Rh at the Σ5 symmetric tilt grain boundary with [001] tilt axis and (310) GB plane in bcc Mo, Mo substitutional site, 2.1 Å off the boundary plane, 1 solute/0.78 nm² by r²SCAN (remark: this method missed its lab check) => segregation energy from a substitutional site in bulk Mo (negative if bound) -0.62 eV